1. FeNi9Ga2 in P4/mmm: DFT (r2SCAN) compression modulus 205 GPa
2. Pb7ZrSn8Te16 in C2/m: r2SCAN+rVV10 compression modulus 43 GPa
3. Ca3YTe4 in Cmmm: r2SCAN+rVV10 compression modulus 48 GPa
4. Ba$_{3}$Rh$_{4}$Ge$_{16}$ in I4/mmm: r2SCAN+rVV10 compression modulus 90 GPa
5. ZrNb$_{2}$Fe$_{9}$ in R$\bar{3}$m: DFT (r2SCAN) compression modulus 164 GPa
6. TbB$_{12}$ in Fm$\bar{3}$m: DFT (r2SCAN) compression modulus 225 GPa
7. double perovskite Ba$_{2}$ScNbO$_{6}$: DFT (r2SCAN) compression modulus 160 GPa
8. C$_{12}$TeF$_{10}$ in P2$_{1}$: DFT (r2SCAN) compression modulus 6 GPa
9. Zr4CN in Imma: DFT (r2SCAN) compression modulus 139 GPa
10. ErScIn6 in P4/mmm: r2SCAN+rVV10 compression modulus 66 GPa
11. Li2CeP2 in P-3m1: DFT (r2SCAN) compression modulus 58 GPa
12. SrAc$_{5}$Te$_{8}$ in I$\bar{4}$: r2SCAN+rVV10 compression modulus 50 GPa
13. Ag$_{2}$MgSnS$_{4}$ in I$\bar{4}$2m: r2SCAN+rVV10 compression modulus 60 GPa
14. Tb2Ni2Al in Immm: DFT (r2SCAN) compression modulus 96 GPa
15. Li$_{3}$Mg$_{2}$Hg in Amm2: r2SCAN+rVV10 compression modulus 33 GPa
16. CaCTeO$_{5}$ in Pbca: DFT (r2SCAN) compression modulus 62 GPa
17. Y$_{3}$GaC$_{3}$ in Pmma: r2SCAN+rVV10 compression modulus 91 GPa
18. MgIrSb in F$\bar{4}$3m: DFT (r2SCAN) compression modulus 122 GPa
19. Bi$_{4}$InS$_{7}$ in Cm: r2SCAN+rVV10 compression modulus 42 GPa
20. Sc5Te3 in Pnma: DFT (r2SCAN) compression modulus 74 GPa
21. AgH$_{2}$As$_{3}$O$_{9}$ in P$\bar{1}$: r2SCAN+rVV10 compression modulus 50 GPa
22. Fe$_{5}$CoGa$_{6}$ in Cmmm: DFT (r2SCAN) compression modulus 143 GPa
23. Ag$_{2}$BeSiSe$_{4}$ in I$\bar{4}$: r2SCAN+rVV10 compression modulus 64 GPa
24. Sn$_{4}$P$_{3}$ in R$\bar{3}$m: DFT (r2SCAN) compression modulus 54 GPa
25. BaSrAlTaO$_{6}$ in F$\bar{4}$3m: DFT (r2SCAN) compression modulus 183 GPa
26. Bi$_{2}$Os$_{2}$O$_{7}$ in Fd$\bar{3}$m: DFT (PBEsol) compression modulus 198 GPa
27. GdNi2 in Fd-3m: DFT (r2SCAN) compression modulus 125 GPa
28. Gd$_{2}$AgSi$_{3}$ in Imm2: r2SCAN+rVV10 compression modulus 100 GPa
29. Nb2Be17 in R-3m: DFT (r2SCAN) compression modulus 144 GPa; vs experiment: bulk modulus 141 GPa (hR19)
30. Hf$_{5}$Zr$_{2}$N$_{2}$ in C2/m: DFT (r2SCAN) compression modulus 142 GPa
31. La16MoPd15Sb32 in I-42m: r2SCAN+rVV10 compression modulus 72 GPa
32. Y$_{3}$Mg$_{2}$Tl in P$\bar{3}$m1: DFT (r2SCAN) compression modulus 51 GPa